First-principles data

Q: What does DFT-r2SCAN give for a (10$\bar{1}$0)-oriented surface of Co$_{2}$Ga$_{2}$Sn (P$\bar{3}$m1, No. 164) (top layer a half layer of Sn, then CoGa)?
A: The E$_{surf}$ is 1.15 J/m².

Task: estimate the DFT-r2SCAN result for an excess electron self-trapped as a small polaron in feldspar-type Ga$_{2}$O$_{8}$Si$_{2}$Sr.
Answer: trapping energy 0.67 eV, E$_{c}$ − E$_{t}$ 3.00 eV and lattice distortion energy 2.33 eV

Q: What does DFT-HSE06 give for interstitial C in α-Si3N4 (P31c)?
A: The (-2/0) transition level above the valence band is 3.14 eV and the (-2/0) transition level below the conduction band is 3.00 eV.

Q: What does DFT-HSE06 give for a (001)-oriented surface of beta-GeO$_{8}$P$_{2}$Sr (top layer a half layer of Sr, then O, from the bulk band edges)?
A: The electron affinity χ is -1.16 eV.

Q: What does DFT-r2SCAN give for a random alloy of FeAl0.233Si0.767 (Pm-3m)?
A: The mean separation between nearest-neighbor iron and aluminum atoms is 2.42 Å and the mean separation between nearest-neighbor iron and silicon atoms is 2.37 Å.

Q: What does DD-RSH-CAM give for interstitial H in Li2HPO3·H2O (P21/c)?
A: The (-1/+1) transition level above the valence band is 6.52 eV and the (-1/+1) transition level below the conduction band is 4.34 eV.

Task: estimate the r2SCAN+rVV10 with HSE06 band edges result for the Pt vacancy in rubidium hexachloroplatinate (Fm$\bar{3}$m, No. 225) (defect formation energy minimized over growth conditions).
Answer: defect formation energy with E$_{F}$ halfway between the VBM and CBM 5.22 eV

Task: estimate the DFT-HSE06 result for a substitutional Mg impurity at the La site in beta-La$_{2}$O$_{6}$W (P2$_{1}$2$_{1}$2$_{1}$, No. 19) (Wyckoff position 4a (0.24, 0.05, 0.17)).
Answer: (-1/+1) transition level above the valence band 1.55 eV and (-1/+1) transition level below the conduction band 3.20 eV

Task: estimate the DFT-HSE06 result for Ca$_\text{i}$ diffusion in zircon-type ZrSiO$_{4}$ (I4$_{1}$/amd, No. 141) (charge state +2).
Answer: migration energy (E$_{m}$) parallel to [0 0 1] 0.10 eV

Task: estimate the DFT-r2SCAN result for a randomly substituted solid solution of Sr$_{x}$La$_{1-x}$Al$_{4}$ (x = 0.5) (I4/mmm, No. 139).
Answer: mixing enthalpy ΔH$_{mix}$ 3.3 meV per atom, regular-solution coefficient of the mixing energy 0.066 eV per shared site, crystal density 3.38 g/cc and unit-cell volume increase over the Vegard value -0.1 %

Q: What does DFT-r2SCAN give for dilute-limit Al incorporation in eta-carbide-type Cu$_{3}$OTi$_{3}$ (remark: it replaces Cu; with a chemical potential of -0.02 eV for the replaced atom)?
A: The solution enthalpy referenced to the pure solute element is -1.11 eV.

Q: What does DFT-r2SCAN give for Zr migration by the vacancy mechanism in ZrO2 (monoclinic, charge -4) (remark: not checked against measurements)?
A: The energy barrier of the shortest elementary jump (3.35 Å) is 2.04 eV.

Q: What does DFT-r2SCAN give for the neutral Sr vacancy in Al$_{4}$O$_{9}$Sr$_{3}$ (P$\bar{1}$, No. 2) (Wyckoff position 2i (0.31, 0.21, 0.46), Sr-rich limit)?
A: The defect formation energy without geometry optimisation is 10.74 eV and the variation of the total magnetic moment is 2 Bohr magnetons.

Q: What does r2SCAN+rVV10 give for a (010)-oriented surface of patronite vanadium tetrasulfide (top layer S, then 2 S)?
A: The direction-averaged surface stress (tensile positive) is 0.0 N/m.

Task: estimate the r2SCAN with HSE06 band edges result for Li on Zn's site in BaLa2ZnS5 (I4/mcm).
Answer: free-to-bound emission linewidth at 300 K (electron capture in charge state 0) 0.44 eV

Q: What does DFT-HSE06 give for the (10-10) surface of BaCa2Te3 (P-3m1) (ending in Ca (out of CaTe) over Te (out of CaTe) and BaTe, from the bulk band edges)?
A: The electron affinity χ is 1.50 eV.